Computed values

| Compound | Symmetry | System | Functional | Result |
|---|---|---|---|---|
| monoclinic GeSn<sub>2</sub>Te<sub>3</sub> | C2/c, #15 | - | DFT-r2SCAN | mean Te-site bond distance (CN = 6) 3.124 Å |
| triclinic C<sub>8</sub>H<sub>16</sub>N<sub>2</sub>O<sub>8</sub>S<sub>2</sub> | P-1, #2 | -0.5% uniaxial strain parallel to [001] | HSE06+D3 | electron band mass 3.76 m₀ |
| orthorhombic AlAu<sub>3</sub> | Immm, #71 | - | DFT-PBEsol | atomic volume 16.7 A^3/atom |
| defect pyrochlore sodium metatantalate | - | - | DFT-r2SCAN | electron band mass 0.60 m₀ |